Calculated properties

[HSE06] polar orthorhombic (Pca21) HfO2 with Er on 6.25% of the cation sites and compensating vacancies on 1.56% of the O sites, stress-free, one quasi-random Hf30Er2O63 cell, single domain, axis 1 the long one and 3 along the polarization as counted from fluorite (remark: not checked against measurements): piezoelectric constant d33 = -1.6 pm/V, piezoelectric constant d31 = -3.4 pm/V, piezoelectric constant d32 = -1.6 pm/V, piezoelectric constant d15 = -3.3 pm/V, piezoelectric constant d24 = 5.6 pm/V, piezoelectric constant d33,f of a clamped film (along c) = -2.98 pm/V
[ωB97M-V//r²SCAN+rVV10] H-covered Si(001)-2×1, with its top two layers of Ge, reaction H* + H* → H2(g) (recombinative desorption; both atoms leave one Ge atom) with both atoms from the first of two neighbouring top atoms that aren't dimerised (GeH-H and GeH-H), 2.36 nm² cell (remark: not checked against measurements; includes a rearrangement after desorption): desorption energy of the gaseous product = -0.17 eV
[ωB97M-V/SMD//B3LYP-D4] intermediate in the aqueous cleavage of the Al-As bond of AlCl2(H2O)-AsH2 (a cluster model of AlAs) by acid hydrolysis with H3O⁺, 3 further explicit waters, etchant at 1 mol/L, hydrolysis; at this point: with the bond whole and no new group other than water on the metal: Al-As Wiberg bond order (bond to the leaving group) = 0.49, intrinsic atomic orbital charge on the central Al = 1.08 e, intrinsic atomic orbital charge on the leaving As = 0.30 e
[transition-state theory on RPBE//r²SCAN+rVV10] H:Si(100)-2×1 with both atoms of every dimer singly terminated, reaction Si-H* + SiH4 → Si-SiH3* + H2 (ligand exchange on a hydrogen-ended surface), 1.18 nm² cell (remark: not checked against measurements): log10 of the rate of crossing the barrier in s⁻¹ (from the gas at 1 Torr, per free site, 100 °C) = -33.0, log10 of the rate of crossing the barrier in s⁻¹ (from the gas at 1 Torr, per free site, 200 °C) = -25.3, log10 of the rate of crossing the barrier in s⁻¹ (from the gas at 1 Torr, per free site, 300 °C) = -20.3, log10 of the rate of crossing the barrier in s⁻¹ (from the gas at 1 Torr, per free site, 400 °C) = -16.7